Computed values

At the DFT-r2SCAN level, an O vacancy occupied by two H in amorphous Ga-Zn oxide with Ga:Zn = 1:2 (mean of the values at the individual sites) (remark: a learned potential made the glass; not checked against measurements) shows a lowest saddle-point energy relative to the initial site for one H hop between metals, q = 0 of 0.59 eV, a min. single-hop barrier (2 metal-bound H → 1 metal-bound H + OH, charge 0) of 1.45 eV and a smallest single-jump barrier from two H on metal atoms to molecular H2 in the 0 charge state of 1.42 eV. At the HISS level, an O vacancy occupied by two H in amorphous In-Ga oxide with In:Ga = 1:2 (mean of the values at the individual sites) (remark: a learned potential made the glass; not checked against measurements; a larger cell would probably lower r2SCAN's barrier at some sites) shows a smallest single-jump barrier from two H on metal atoms to molecular H2 in the 0 charge state of 2.21 eV and a min. single-hop barrier (2 metal-bound H → 1 metal-bound H + OH, charge 0) of 1.55 eV. At the HSE06 (relaxed in HSE06) level, one H sitting in an O vacancy of amorphous In-Zn oxide having In:Zn = 1:1 (mean of the values at the individual sites) (remark: a learned potential made the glass; not checked against measurements; only 9 of 21 sites gave a value; in r2SCAN it would probably ionise first at some sites) shows a lowest saddle-point energy relative to the initial site for one H hop between metals, q = +1 of 1.39 eV. At the HISS level, an O vacancy occupied by two H in amorphous In-Zn oxide with In:Zn = 1:5 (mean of the values at the individual sites) (remark: a learned potential made the glass; not checked against measurements; in r2SCAN it would probably ionise first at some sites; a larger cell would probably lower r2SCAN's barrier at most sites) shows a smallest single-jump barrier from two H on metal atoms to molecular H2 in the 0 charge state of 1.67 eV. According to DD-PBE0, a H2 molecule at an interstitial site in amorphous InGaZnO with an In:Ga:Zn ratio of 10:1:1 (sites beside voids, averaged) (remark: a learned potential made the glass; not checked against measurements) has a lowest elementary-step barrier from H2 to a metal-bound hydrogen atom and a hydroxyl group in the 0 charge state of 0.43 eV and a minimum activation energy for a single H2 diffusion jump in the 0 charge state of 1.03 eV. At the HSE06 (relaxed in HSE06) level, substitutional hydrogen on an oxygen site, H_O, in amorphous indium gallium zinc oxide (In:Ga:Zn = 3:1:2) (mean of the values at the individual sites) (remark: a learned potential made the glass; not checked against measurements; in r2SCAN it would probably ionise first at some sites) shows an easiest single-hop barrier for conversion of metal-bound hydrogen to hydroxyl, charge state +1 of 1.26 eV and a lowest saddle-point energy relative to the initial site for one H hop between metals, q = +1 of 1.55 eV. According to HISS, a pair of hydrogen atoms in a single oxygen vacancy in a-InGaZnO4 at a low density of 5.24 g/cm³ (mean of the values at the individual sites) (remark: a learned potential made the glass; not checked against measurements) has a lowest saddle-point energy relative to the initial site for one H hop between metals, q = 0 of 0.85 eV, a min. single-hop barrier (2 metal-bound H → 1 metal-bound H + OH, charge 0) of 1.91 eV and a smallest single-jump barrier from two H on metal atoms to molecular H2 in the 0 charge state of 1.58 eV. At the HISS level, an O vacancy binding two H atoms in amorphous In-Ga-Zn-O (In:Ga:Zn = 4:2:3) (mean of the values at the individual sites) (remark: a learned potential made the glass; not checked against measurements; in r2SCAN it would probably ionise first at some sites) shows a lowest saddle-point energy relative to the initial site for one H hop between metals, q = 0 of 0.74 eV.